First-principles data

Calculations on an unsupported 5-cation-layer Hf0.5Zr0.5O2 (-111) slab cleaved from the monoclinic P21/c phase (layered Hf/Zr ordering, 3 adsorbed H2O per face, 44 Å² surface cell) with PBEsol on r²SCAN+rVV10 geometries (remark: not checked against measurements) yield an energy relative to the bulk monoclinic (P21/c) phase and free H2O at 0 K of -54.1 meV per cation.